Computed values

Within HSE06 hybrid DFT, C14 TiZn2 [P63/mmc] is found to have a mean density of states in a window of roughly ±0.4 eV centred on E$_{F}$ of 0.326 states/eV per atom, a spin polarization near E$_{F}$ of -3.29 % and a highest spin moment of any atom of 1.251 μ_B.

Within r2SCAN meta-GGA, Sc$_{6}$PtSe$_{5}$ [C2/m] is found to have a mean density of states in a window of roughly ±0.4 eV centred on E$_{F}$ of 0.434 states/eV per atom.

Within HSE06 hybrid DFT, the (11-20) surface of Au4In3Sb3 [P3m1] (9.1 Å film) is found to have a vacuum work function of 4.33 eV.

Within PBEsol+DMFT, PtNi$_{2}$Te$_{3}$Se$_{3}$ [R3] is found to have a highest long-lived on-site d-electron moment in the paramagnetic (PM) phase of 0.092 μ_B, a maximum instantaneous local moment of a d shell of 1.044 μ_B and a quasiparticle mass enhancement of 1.131.

An ultrathin sheet of MoReS$_{3}$Se [P2/m] (3 ML) was studied in rVV10, where its mean density of states in a window of roughly ±0.2 eV centred on E$_{F}$ equals 0.518 states/eV per atom.

Cs$_{2}$TeCl$_{4}$Br$_{2}$ [I4/mmm] was studied in TM, where its theoretical energy band gap equals 2.45 eV.

Iridium at the ruthenium position in YRu$_{2}$Ga$_{2}$B [P4/mmm] (1 out of 8) was studied in PET-OMat-S (machine-learned potential), where its energy of substitution equals -0.23 eV.

Cobalt at the gold position in NaAuO$_{2}$ [Cmcm] (1 out of 8) was studied in HSE06 hybrid DFT, where its theoretical maximum bandgap in the neighbourhood of the Fermi energy equals 2.853 eV, its theoretical energy gap between occupied and unoccupied states equals 2.853 eV, its net spin magnetic moment per cell equals 2 μ_B and its highest spin moment of any atom equals 1.796 μ_B.

Within HSE06 hybrid DFT, HfNbTi$_{2}$C$_{4}$ [P$\bar{1}$] is found to have a theoretical energy band gap of 0.00 eV.

Within HSE06 hybrid DFT, a (100) slab of Pd$_{2}$Au$_{3}$Sn$_{2}$ [C2/m] (9.2 Å thin film) (remark: doubtful) is found to have a mean density of states in a window of roughly ±0.2 eV centred on E$_{F}$ of 0.225 states/eV per atom.

Within HSE06 hybrid DFT, lead at the titanium position (site 1 of 2) in BaTiO$_{3}$ [C222$_{1}$] (1 out of 6) is found to have a theoretical maximum bandgap in the neighbourhood of the Fermi energy of 3.747 eV and a theoretical energy gap between occupied and unoccupied states of 3.747 eV. When undoped BaTiO3 (perovskite) is measured, the band gap is 3.4 eV (thermal gap (electron-hole ionisation enthalpy), extrapolated to 0 K).

A (10$\bar{1}$0) slab of Zr$_{6}$SiSb$_{2}$ [P$\bar{6}$2m] (13.0 Å thin film) was studied in r2SCAN+SOC, where its mean density of states in a window of roughly ±0.2 eV centred on E$_{F}$ equals 0.755 states/eV per atom.

Within DFT (PBEsol), a (110) slab of PdNiIn$_{2}$ [Fm$\bar{3}$m] (4.5 Å thin film) is found to have a theoretical energy band gap of 0.00 eV.

Within DFT-LDA, a (110) slab of TaCoAl$_{2}$ [P4/mmm] (6.0 Å thin film) is found to have a mean density of states in a window of roughly ±0.2 eV centred on E$_{F}$ of 0.984 states/eV per atom and a highest spin moment of any atom of 0.359 μ_B.

Within DFT (PBEsol), the (111) surface of Rb2ReCl6 [Fm-3m] (5.7 Å film) (remark: not the ground state) is found to have a surface energy of 0.07 J m-2.

Gallium at the tin position in ordered Sn$_{0.125}$Ge$_{0.25}$Si$_{0.625}$ [Amm2] (1 out of 4) was studied in HSE06 hybrid DFT (remark: doubtful: it includes the strain energy of another functional's geometry), where its energy of substitution equals 0.01 eV.